* NH4At in P-43m, (110)-oriented surface, t_film = 12.3 Å: GGA-PBEsol E_vac − E_CBM 2.54 eV
* titanium(IV) oxide in I4/m: r²SCAN a 8.698 Å, c-axis length 3.762 Å; vs experiment: a = 10.161, c = 2.97 Å (hollandite TiO2(H))
* CuAuAgZn4 in P2/m: SG4 density of states within about 0.4 eV of the Fermi energy 0.259 states/eV per atom
* Ba2MgSn6 in P-3m1, (10-10)-oriented surface, t_film = 12.0 Å: HISS electron work function 2.91 eV
* KCuTe in P6_3/mmc: LDA (remark: doubtful: it includes the strain energy of another functional's geometry) ΔHf -0.50 eV/atom
* La3Pt7Ag2 in C2/m, neutral Ag vacancy defect, 36-atom cell, chemical potentials of the pure elements: SevenNet-0 (machine-learned potential) ΔEf -0.05 eV
* Ga3NP2 in I-4m2, neutral N-on-P antisite, 30-atom cell, from the pure elements: WC (remark: doubtful: it includes the strain energy of another functional's geometry) ΔEf -0.50 eV
* Pb2SeTe in C2/m, (010)-oriented surface, t_film = 4.4 Å: BEEF-vdW E_vac − E_CBM 3.66 eV
* RbGaP in C2/m, (010) surface, 5.9 Å film: HSE calculated energy band gap 0.70 eV
* tavorite-type VPO4F, neutral P vacancy defect, supercell size: 28 atoms: r²SCAN mean radial shift ⟨Δr⟩ of the defect's first neighbours (negative if inward) 0.163 Å, maximum change in position of a host atom 0.246 Å
* Ir3Sn4 in R-3m, (10-11)-oriented surface, t_film = 3.6 Å: r²SCAN electron work function 4.38 eV
* Sc4Ag2CuAl in R-3m, (11-20)-oriented surface, t_film = 4.7 Å: r²SCAN electron work function 3.69 eV
* nickel diantimonide in Pa-3, (001)-oriented surface, t_film = 12.4 Å: HSE density of states within about 0.2 eV of the Fermi energy 0.263 states/eV per atom
* AgSbSe in Pnma: r2SCAN+rVV10+SOC (remark: doubtful: it includes the strain energy of another functional's geometry) ΔHf -0.08 eV/atom
* BaPd2AsSb in Fmmm: GGA-PBEsol (remark: doubtful: it relaxed to a cell whose proportions differ from the given one's by over 8%) density of states within about 0.4 eV of the Fermi energy 0.425 states/eV per atom
* SnPt3S4Se4 in Cm, sheet, 2 layers: rVV10 (remark: doubtful) ionization potential (IP) 5.86 eV
* Y3PSe2 in P-3m1, (10-10) surface, 13.8 Å film: GGA-PBEsol surface energy 1.30 J/m^2
* δ-platinum dibismuthide, (100)-oriented surface, t_film = 11.2 Å: HSE (remark: doubtful: it includes the strain energy of another functional's geometry) surface energy 0.98 J/m^2
* Sn3Si13 in R3m, neutral Sn vacancy (site 2 of 3), 48-atom cell: r²SCAN mean radial shift ⟨Δr⟩ of the defect's first neighbours (negative if inward) -0.570 Å, maximum change in position of a host atom 0.725 Å
* congolite (Fe-Cl boracite), neutral B vacancy defect (site 2 of 3), supercell size: 48 atoms: r²SCAN mean radial shift ⟨Δr⟩ of the defect's first neighbours (negative if inward) 0.263 Å, maximum change in position of a host atom 0.482 Å
* Y2CuNi3Ge4 in P-4m2, substitutional Pb on the Ge site (site 2 of 3), on 1 of 12 sublattice sites: r²SCAN substitution energy E_sub 1.73 eV
* Ti2PSe2 in R-3m, sheet, 1 layer: HISS density of states within about 0.2 eV of the Fermi energy 0.319 states/eV per atom
* dipotassium ditelluride in P6_3/mmc, (11-20)-oriented surface, t_film = 8.3 Å: HSE surface energy 0.24 J/m^2
* Ta2Cr3Mn in Cmmm: r²SCAN mass density 11.79 g cm⁻³, mean nearest-neighbour distance 2.523 Å, a 4.253 Å, length of lattice vector b 12.62 Å, c-axis length 3.007 Å, average bond length from Cr to its 8 closest atoms 2.596 Å
* Y2FeNiGe4 in Amm2, (010)-oriented surface, t_film = 4.1 Å: r²SCAN mean nearest-neighbour distance 2.504 Å, film thickness (nucleus to nucleus) 3.216 Å, closest atom–atom distance 2.347 Å
* RhPtAg in P4/nmm: GGA-PBEsol C33 275.2 GPa, C44 86.81 GPa, VRH Poisson's ratio 0.320
* MgHgSe2 in Cm, (010)-oriented surface, t_film = 8.6 Å: LDA (remark: doubtful: it includes the strain energy of another functional's geometry) surface energy 0.46 J/m^2
* Sn3Si7 in Imm2, neutral Sn vacancy defect (site 2 of 3), supercell size: 30 atoms: r2SCAN+SOC density of states within about 0.4 eV of the Fermi energy 0.121 states/eV per atom
* Zr4RhCu3 in R-3m, Pt substituting for Rh, 1 in 4: r2SCAN+SOC substitution energy E_sub -0.47 eV
* CaPd4Sn2 in I4/mcm, (101) surface, 8.7 Å film: r²SCAN electron work function 4.09 eV
* scandium dioxide in C2/m, substitutional Se on the O site (next to 4 Sc), on 1 of 16 sublattice sites: LDA (remark: doubtful: it includes the strain energy of another functional's geometry) substitution energy E_sub 7.16 eV
* La3Ga2Ge4 in C2/m, (110)-oriented surface, t_film = 12.0 Å: r2SCAN+SOC (remark: doubtful: it includes the strain energy of another functional's geometry) surface energy 0.76 J/m^2